Simulation summary

[HSE06 ΔSCF on r2SCAN+rVV10 geometries] α-cristobalite SiO2 (101) with a trimethylsiloxy grafting density of 2.4 nm⁻² and a surface OH density of 2.4 nm⁻², C atom (in C5H2F6O2; bonded to 2 C and O) of reacted hexafluoroacetylacetone (enol) (turned into C6H5F6O2 (with CH3 from the slab, on Si)), coverage 0.61 per nm² (remark: its lab check passed, but had no case like this; one of several forms of this termination; other products may be lower): C 1s core ionization energy (relative to the vacuum level of the surface with no adsorbate, calibrated using one experimental peak) = 291.91 eV